First-principles data

compound & space group & case & method & remark & result \\
\hline
OH-terminated m-ZrO$_{2}$(001) (7.5 bridging OH nm⁻²) & - & surface O atom (bonded to 2 Zr, and to Hf of the adsorbate; 0.7 Å below the adsorbate-free surface's top heavy atom) beside the adsorbed product of the step O-Hf(NEtMe)3* + H2O → O-Hf(NEtMe)2(OH)* + HNEtMe (earlier: Hf(NEtMe)4 binds at O-H and loses NEtMe as HNEtMe), 0.93 nm⁻² coverage & HSE06 ΔSCF on r2SCAN+rVV10 geometries & its lab check passed, but had no case like this; the product may have lower forms & O 1s core ionization energy (relative to the vacuum level of the surface with no adsorbate, calibrated using one experimental peak) 534.60 eV; O 1s BE shift from the substrate signal -0.45 eV \\
an O vacancy near the interface of Al2O3 on 4H-SiC(0001) & - & 0.8 Å into the amorphous Al2O3 from interface 1, the Si face, (0001), of 4H-SiC against Al2O3 & HISS & one site in one model; one charge is only metastable; the glass itself may hold the carrier; includes a wider rearrangement of the stack; the same calculation in HSE06 missed its lab check & E(0/-2) − E$_{V}$ in terms of the 4H-SiC valence band edge 3.97 eV \\
β-Si3N4(0001) with 6.0 NH2 and 6.0 NH per nm² & - & reaction N-SiH(NMe2)2* + NH3 + NH3 → N-SiH(NH2)(NMe2)* + HNMe2 + NH3 (co-reactant's ligand exchange; following N-H* + SiH(NMe2)3 → N-SiH(NMe2)2* + HNMe2; the grafted Si is bonded to one NH of the surface), 1.50 nm² cell & r2SCAN+rVV10 & charges from the smooth valence density & Bader charge Q$_{B}$ (reacting Si, TS) 3.03 e \\
a-In–Ga–Zn–O with cation ratio In:Ga:Zn = 3:1:2 & - & O atom (neighbours Ga at 1.94 Å (which has 4 O), In at 2.22 Å (5 O), In at 2.22 Å (5 O), In at 2.30 Å (6 O); 1.67 Å from the defect) at an O vacancy (charge +2; the missing O was bonded to 2 In, 1 Ga and 1 Zn; nearest metals In at 2.0 Å, Ga at 2.1 Å, In at 2.6 Å, Zn at 2.8 Å and Zn at 3.2 Å) & LAK ΔSCF on r2SCAN geometries & not checked against measurements; a learned potential made the glass; includes a lasting rearrangement of the glass; without the cell's charged background, about 0.2 eV higher per unit of positive charge & O 1s chemical shift in binding energy, referenced to the average of all O sites in the defect-free film 0.81 eV \\
oxygen vacancy (V_O) in amorphous indium gallium zinc oxide with In:Ga:Zn = 10:1:1 & - & E$_{F}$ − E$_{CBM}$ = 0, Δμ = 0 with respect to ½O$_{2}$ & DFT-HSE06 & a learned potential made the glass; not checked against measurements & sample-to-sample standard deviation of E$_{form}$ at the most favourable site, charge state +2 0.15 eV \\
gas-phase ligand-exchange TS for B(CH$_{2}$CH$_{3}$)(CH$_{3}$)$_{2}$ + Zn(C$_{2}$H$_{5}$)$_{2}$ → B(CH$_{2}$CH$_{3}$)$_{2}$(CH$_{3}$) + Zn(C$_{2}$H$_{5}$)(CH$_{3}$) & - & reaction step 1 of 2 on the singlet potential energy surface & ωB97X-D3(BJ) & - & imaginary-mode wavenumber (magnitude) 210 cm^-1; Hirshfeld fragment charge (first reactant) -0.16 e \\
amorphous gallium zinc oxide with an atomic Ga:Zn ratio of 1:1 & - & O atom (neighbours Ga at 1.87 Å (which has 4 O), Ga at 1.88 Å (3 O), Ga at 1.91 Å (4 O); 3.26 Å from the defect) at an O vacancy holding one H (charge 0; as H on metal; the missing O was bonded to 1 Ga and 2 Zn; nearest metals Zn at 1.6 Å, Ga at 1.9 Å, Zn at 1.9 Å, Ga at 3.3 Å and Ga at 3.4 Å) & HSE06 on r2SCAN geometries & a learned potential made the glass; this form is never the stable one in HSE06 & N$_{s}$↑ − N$_{s}$↓ in the atom's PAW sphere 0.014 electrons; α minus β p-electron population in the atom's PAW sphere 0.058 electrons \\
the reaction Rh(cyclo[C(CHCH3)CHCHCHCH])(cod)* → Rh(cod)* + cyclo[C(CHCH3)CHCHCHCH]* on Rh(211) & - & cod: 1,5-cyclooctadiene & harmonic transition-state theory on optB88-vdW//rev-vdW-DF2 & the same calculation in rev-vdW-DF2 missed its lab check on barriers; a bond is so stretched that an adsorbate may be little more than its pieces; an adsorbate's ring lies on the surface, and has nearly left its metal & log10(k$_{1}$/s⁻¹), forward step, T = 200 °C 8.9; log10(k$_{1}$/s⁻¹), forward step, T = 300 °C 9.5; log10(k$_{1}$/s⁻¹), forward step, T = 400 °C 10.0 \\
Ag & Fm-3m & beryllium diffusing by the vacancy mechanism, Ag-site substitutional–vacancy pair, vacancy also on the Ag site & PBEsol on r2SCAN geometries & not checked against measurements & E$_{m}$ (3D) 0.38 eV; energy of the highest solute–vacancy exchange transition state above the lowest-energy solute–vacancy pair 0.38 eV; binding energy of the solute–vacancy pair (positive values mean binding) -0.02 eV \\
SiO$_{2}$ & P4$_{2}$/mnm & rutile-type, [100] uniaxial tension, all other stress components relaxed & RPBE & not checked against measurements; in r2SCAN an instability sets in before the peak & critical engineering strain ε$_{c}$ at peak tensile stress 17.5 % \\
N on O's site near the interface of amorphous HfO2 on amorphous InGa3Zn2O8 & - & 2.3 Å into the amorphous InGa3Zn2O8 from interface 1, at a site bonded to 2 Ga + 1 In & DFT-r2SCAN & one site in one model; includes a wider rearrangement of the stack; not converged with the cell's size; the same calculation in HSE06 missed its lab check & Hubbard U of the defect level, U_eff, with q = +2 as the middle charge state -0.27 eV; Hubbard U of the defect level, U_eff, with q = +1 as the middle charge state 0.07 eV; Hubbard U of the defect level, U_eff, with q = 0 as the middle charge state 0.34 eV \\
HfZrO4 & Pc & La on Zr's site next to Y on Zr's site, polar orthorhombic phase, Hf and Zr in alternate (001) planes, charge -1, spin 1/2, about C1 symmetry & PBEsol on HSE06 geometries & this charge is never the stable one & total hafnium spin population 0.00 electrons; total lanthanum spin population 0.04 electrons; total oxygen spin population 0.97 electrons; total yttrium spin population 0.00 electrons; total zirconium spin population -0.01 electrons \\